Simulation summary

- AlGaAu [R-3m, rhombohedral]: DFT-PBEsol DOS near E_F (about ±0.4 eV) 0.277 states/eV per atom
- ZrHf2Se4Te2 [C2/m, monoclinic]: LAK DOS near E_F (about ±0.4 eV) 0.126 states/eV per atom
- ordered Sn0.5Ge0.5TeSe, freestanding sheet: MS2 DOS near E_F (about ±0.4 eV) 0.355 states/eV per atom
- Al3Ru2Co [P-3m1, trigonal]: DFT (r2SCAN) (remark: doubtful) DOS near E_F (about ±0.4 eV) 0.554 states/eV per atom
- Fe3O4 [Fd-3m]: WC (remark: not the ground state) DOS near E_F (about ±0.4 eV) 0.850 states/eV per atom, spin polarisation in the vicinity of the Fermi level -91.62 %, largest on-site spin moment 3.269 Bohr magnetons [observed: ordered moment 3.6 μB (single crystal, for Fe, 298 K, B (octahedral) site, possibly 1.2% Ti, room temperature uncertain)]
- ordered Sn0.5Ge0.5 [P4/nmm, tetragonal], arsenic substituting for germanium (As_Ge), substitution level 1/16: DFT (r2SCAN) DOS near E_F (about ±0.4 eV) 0.508 states/eV per atom
- VWS4 [P-6m2, hexagonal], niobium substituting for tungsten (Nb_W), substitution level 1/4: vdW-DF-C09 DOS near E_F (about ±0.4 eV) 0.431 states/eV per atom, spin polarisation in the vicinity of the Fermi level -15.48 %, total magnetic moment per cell 2.89 Bohr magnetons, largest on-site spin moment 0.746 Bohr magnetons
- rock-salt hafnium mononitride [Fm-3m, cubic], carbon substituting for nitrogen (C_N), substitution level 1/16: DFT (r2SCAN) DOS near E_F (about ±0.4 eV) 0.285 states/eV per atom
- Al4Ni3Pt [C2/m, monoclinic], zinc substituting for platinum (Zn_Pt), substitution level 1/4: DFT-PBEsol DOS near E_F (about ±0.4 eV) 0.349 states/eV per atom
- PtNi2Ti2Si [P21/m, monoclinic]: DFT-PBEsol DOS near E_F (about ±0.4 eV) 0.800 states/eV per atom
- MoTaSSe3 [P3m1, trigonal]: r2SCAN+rVV10 (remark: doubtful) DOS near E_F (about ±0.4 eV) 0.339 states/eV per atom
- Nb2CS2, N substituting for C in a sheet, 25% N: DFT-PBE DOS near E_F (about ±0.4 eV) 0.261 states/eV per atom